Calculated properties

[PBEsol on HSE06 geometries] wurtzite GaN (P63mc), Be–vacancy defect pair (Be_Ga–V_Ga), charge -1, spin 3/2, about C1 symmetry, nucleus: N with 3 Ga at 1.92 to 1.93 Å, 3.62 Å from the atom with the most spin, mean of 2 alike: ¹⁴N isotropic hyperfine coupling constant = 7.97 MHz, ¹⁴N dipolar HFCC A_dip (A∥ = A_iso + 2A_dip) = 9.57 MHz, e²Qq/h (¹⁴N) = 2.38 MHz, ∫(ρ↑ − ρ↓) dV over the atom's Voronoi cell = 0.642 electrons
[HSE] wurtzite AlN (P63mc), Ge on Al's site next to Si on Al's site, charge -1, spin 1/2, about Cs symmetry, nucleus: N with 3 Al at 1.83 to 1.87 Å and 1 Ge at 2.03 Å, 2.03 Å from the atom with the most spin, mean of 2 alike (remark: this charge is never the stable one): ¹⁴N isotropic hyperfine coupling constant = 5.63 MHz, ¹⁴N dipolar HFCC A_dip (A∥ = A_iso + 2A_dip) = 2.07 MHz, e²Qq/h (¹⁴N) = 0.96 MHz, asymmetry parameter η = 0.23, ∫(ρ↑ − ρ↓) dV over the atom's Voronoi cell = 0.043 electrons, s-orbital spin population in the atom's PAW sphere = 0.002 electrons
[HSE] hexagonal BN, C–Mg defect pair (C_B–Mg_B), at the measured lattice, charge -1, spin 1/2, about C1 symmetry, nucleus: N with 1 C at 1.41 Å and 2 B at 1.43 to 1.46 Å, 1.41 Å from the atom with the most spin (remark: this charge is never the stable one): ¹⁴N isotropic hyperfine coupling constant = -3.96 MHz, ¹⁴N dipolar HFCC A_dip (A∥ = A_iso + 2A_dip) = 0.65 MHz, e²Qq/h (¹⁴N) = 1.85 MHz, asymmetry parameter η = 0.22, ∫(ρ↑ − ρ↓) dV over the atom's Voronoi cell = 0.017 electrons, s-orbital spin population in the atom's PAW sphere = -0.002 electrons
[r2SCAN on HSE06 geometries] sinoite (Si2N2O), N–O defect pair (N_O–O_N), charge +1, spin 1/2, about C1 symmetry, nucleus: N with 3 Si at 1.71 to 1.73 Å, 2.76 Å from the atom with the most spin (remark: in a test radical the isotropic part was over 25% off the all-electron value): ¹⁴N isotropic hyperfine coupling constant = 2.30 MHz, ¹⁴N dipolar HFCC A_dip (A∥ = A_iso + 2A_dip) = 2.57 MHz